crystal	space group	case	theory	remark	result
InAlN2	P3m1	neutral Al-on-In antisite, 36-atom cell, from the pure elements	r2SCAN	-	formation energy -3.41 eV
triclinic ordered Cd0.5Zn0.5Se0.5Te0.5	P1	neutral zinc-site vacancy (site 2 of 4), 32-atom cell, from the pure elements	BEEF-vdW	doubtful: it includes the strain energy of another functional's geometry	formation energy 2.46 eV
orthorhombic ordered MgS0.25Te0.75	Pmn21	-	M11	-	theoretical width of the largest electronic gap close to E_F 7.715 eV; theoretical occupied-unoccupied gap 7.715 eV
orthorhombic Ba4PdZn3	Pmm2	neutral zinc-site vacancy (site 2 of 3), 32-atom cell, from the pure elements	WC	doubtful: it includes the strain energy of another functional's geometry	formation energy 0.89 eV
rhombohedral ordered Ge0.5625Si0.4375	R3m	neutral germanium-site vacancy (site 6 of 9), 48-atom cell	GAM	-	theoretical occupied-unoccupied gap 0.000 eV
monoclinic ordered Sn0.25Ge0.25Si0.5O2	P2/m	neutral silicon-site vacancy, 48-atom cell	r2SCAN	-	mean outward relaxation of the nearest neighbours around the defect 0.191 Å; max. displacement of host atoms 0.304 Å
Na2TaBiO6	R3	Hg substituting for Na (site 2 of 2), 1 in 8	HSE06	-	theoretical width of the largest electronic gap close to E_F 2.233 eV; theoretical occupied-unoccupied gap 0.000 eV
AgAl5	P-3m1	(10-10) surface, 12.4 Å film	EAM (force field)	-	E_surf 1.05 J/m²
monoclinic AgAs3Ge2	Cc	(010) surface, 12.2 Å film	MACE-MPA-0 (machine-learned potential)	-	E_surf 0.41 J/m²
trigonal HfPt2S3Se3	P3m1	antimony substituting for selenium (site 2 of 3), 1 in 12	HSEsol	doubtful	M_tot per cell 0.000 μB; maximum site-projected spin moment 0.000 μB
hexagonal Ir3Y5	P63/mcm	tantalum substituting for yttrium (14-fold site), 1 in 20	HSE06	-	near-Fermi-level density of states (DOS, window half-width ≈ 0.4 eV) 0.595 states/eV per atom
orthorhombic BaGe3Sr	Cmcm	(100) surface, 9.7 Å film	r2SCAN+D3(BJ)-ATM	-	near-Fermi-level density of states (DOS, window half-width ≈ 0.2 eV) 0.437 states/eV per atom
tetragonal CoIr2Ni	I-4m2	-	PBEsol	-	mean atomic volume 12.2 Å3/atom
HfCoGe	Pnma	(001) surface, 3.6 Å film	HSE06	-	near-Fermi-level density of states (DOS, window half-width ≈ 0.2 eV) 0.439 states/eV per atom
AuCuHfIn	-	(110)-oriented film, about 9 Å thick, with Zn for the outermost Cu	PBEsol	-	near-Fermi-level density of states (DOS, window half-width ≈ 0.2 eV) 0.329 states/eV per atom
monoclinic CdMg3S3Se3Zn2	Cm	-	HSE06	-	energy of mixing ΔE_mix (reference states: MgZnSSe and MgCdSSe, both in space group Cm) 6.898 meV atom⁻¹
tetragonal CoFe4Ni15	P4/mmm	-	LDA	-	near-Fermi-level density of states (DOS, window half-width ≈ 0.4 eV) 1.122 states/eV per atom; spin polarization near the Fermi level -60.93 %; maximum site-projected spin moment 2.764 μB
C15 Co2Nb	-	-	LDA	-	near-Fermi-level density of states (DOS, window half-width ≈ 0.4 eV) 1.453 states/eV per atom
hexagonal As3MgRh6Si	P-6m2	neutral silicon on the arsenic site, 33-atom cell	r2SCAN+SOC	-	near-Fermi-level density of states (DOS, window half-width ≈ 0.4 eV) 0.421 states/eV per atom
tetragonal Ga3RhSr	I4mm	neutral gallium-site vacancy (5-fold site), 25-atom cell	rev-vdW-DF2	-	near-Fermi-level density of states (DOS, window half-width ≈ 0.4 eV) 0.545 states/eV per atom
Ta2NbCN2	P3m1	-	r2SCAN	-	lattice constant a 2.976 Å; unit-cell edge length c 8.611 Å; theoretical density 12.44 g/cm^3; mean nearest-neighbour (NN) spacing 2.219 Å; separation of the closest pair of atoms 2.209 Å
orthorhombic CuRhZn6	Pmm2	neutral rhodium-site vacancy, 32-atom cell, from the pure elements	LDA	doubtful: it includes the strain energy of another functional's geometry	formation energy 2.34 eV
ZrGeO4	I41/a	-	MACE-MPA-0 (machine-learned potential)	-	modulus of rigidity (Hill average) 86.26 GPa; isotropic Young's modulus in the Voigt–Reuss–Hill (VRH) scheme 227.1 GPa; elastic tensor component C11 369.4 GPa; elastic tensor component C12 144.0 GPa; elastic tensor component C13 137.1 GPa; elastic tensor component C33 290.2 GPa
hexagonal In2Ni3	P63/mmc	(10-10) surface, 9.0 Å film	r2SCAN	-	near-Fermi-level density of states (DOS, window half-width ≈ 0.2 eV) 0.602 states/eV per atom